First-principles data

Crystal, Symmetry, Case, Theory, Remark, "Log10 of the equilibrium pairing constant (the pairs' concentration over the product of the lone atoms', all per host atom, in dilute solution at 100 °C)", "Log10 of the equilibrium pairing constant (the pairs' concentration over the product of the lone atoms', all per host atom, in dilute solution at 400 °C)"
Mo, Im-3m, "Ta-C pair (Ta on Mo's site and interstitial C), 108-site supercell", RPBE on rescaled r²SCAN geometries, "not checked against measurements; only an order of magnitude, with no vibrational entropy", 2.6, 1.8